Computed values

At the harmonic transition-state theory on r²SCAN+rVV10//rev-vdW-DF2 level, the reaction W((CH3)3CN)2(N(CH3)2)* → W((CH3)3CN)(N(CH3)2)* + (CH3)3CN* on Si-terminated tetragonal WSi2(112) (remark: the same calculation in rev-vdW-DF2 missed its lab check on barriers) shows a base-10 logarithm of the forward reaction rate constant in s⁻¹ at 200 °C of 0.3, a base-10 logarithm of the forward reaction rate constant in s⁻¹ at 300 °C of 2.6, a base-10 logarithm of the forward reaction rate constant in s⁻¹ at 400 °C of 4.3 and a 300 °C reverse rate constant per site at unit coverages, log10(k/s⁻¹) of -3.7. At the harmonic transition-state theory on r²SCAN+rVV10//rev-vdW-DF2 level, the reaction Ta((CH3)3CN)* → Ta(CH3C(CH2)(CH3)N)* + H* on Si-terminated TaSi2(10-12) (remark: the same calculation in rev-vdW-DF2 missed its lab check on barriers; the barrier may be too low, as DFT didn't follow the whole path) shows a base-10 logarithm of the forward reaction rate constant in s⁻¹ at 200 °C of 3.3, a base-10 logarithm of the forward reaction rate constant in s⁻¹ at 300 °C of 5.0, a base-10 logarithm of the forward reaction rate constant in s⁻¹ at 400 °C of 6.2 and a 300 °C reverse rate constant per site at unit coverages, log10(k/s⁻¹) of 3.3. At the harmonic transition-state theory on r²SCAN+rVV10//rev-vdW-DF2 level, RuO3_ads → RuO2_ads + O_ads on aluminum-terminated RuAl(100) (remark: the same calculation in rev-vdW-DF2 missed its lab check on barriers) shows a base-10 logarithm of the forward reaction rate constant in s⁻¹ at 200 °C of 9.9, a base-10 logarithm of the forward reaction rate constant in s⁻¹ at 300 °C of 10.5, a base-10 logarithm of the forward reaction rate constant in s⁻¹ at 400 °C of 10.9, a 300 °C reverse rate constant per site at unit coverages, log10(k/s⁻¹) of 0.3 and a log₁₀ of the surface reaction probability per collision from the gas phase at 300 °C of 0.0. According to harmonic transition-state theory on RPBE//rev-vdW-DF2, the surface reaction Ir(CH2CHCH2)2* → Ir(CH2CHCH2)(CH2CCH2)* + H* on the Si-terminated IrSi(011) surface (axes b < a < c) has a base-10 logarithm of the forward reaction rate constant in s⁻¹ at 200 °C of 4.1, a base-10 logarithm of the forward reaction rate constant in s⁻¹ at 300 °C of 5.8, a base-10 logarithm of the forward reaction rate constant in s⁻¹ at 400 °C of 6.9 and a 300 °C reverse rate constant per site at unit coverages, log10(k/s⁻¹) of 2.0.